Computed values

Compound  Symmetry  System  Functional  Remark  Directional harmonic mean hole mass ⟨1/m_h*⟩⁻¹ [m₀]
RbLiTa2O6  Fm-3m  at 10 GPa  DFT-PBEsol  doubtful  1.466
SnWO5  Pmn21  -2% biaxial strain in the (001) plane  vdW-DF2  -  2.257
ordered Ge₀.₁₂₅Si₀.₈₇₅C  R3m, no. 160  -  GFN1-xTB (tight binding)  -  0.978
YNbO₄  P4̄m2, no. 115  -  DFT (LDA)  -  1.394
cubic BaZrO3  Pm-3m  -  DFT-r2SCAN  doubtful  1.242
Au₂BiGaO₄  P3̄m1, no. 164  -  DFT (LDA)  -  0.425
Sc2B3N5  R3m  -  DFT-PBEsol  -  0.755
Pb₂SnI₆  P3m1, no. 156  -  rev-vdW-DF2  -  1.027